Al/Ni-terminated NiAl(110) with S in a subsurface interstitial position, 1.4 S nm⁻², minimum-energy site for 2.15 Å ≤ depth ≤ 4.3 Å
functional: rev-vdW-DF2
remark: a whole plane shifted sideways, so it may depend on the slab's size; metastable, as a structure with a displaced host atom lies lower
S vibrational frequency (lowest of three modes, frozen lattice): 258 cm-1
middle of the three vibrational frequencies of S (host atoms fixed): 341 cm-1
vibrational wavenumber of S in the frozen host (highest of its three modes): 378 cm-1

gas-phase dissociative ionization e⁻ + Si(CH2SiMe3)Cl3 → SiCl3 + CH2SiMe3⁺ (rearranged) + 2 e⁻
functional: PBE0-D3(BJ)//ωB97X-D3(BJ)
remark: not checked against measurements
reaction threshold energy from thermochemistry at 0 K: 10.32 eV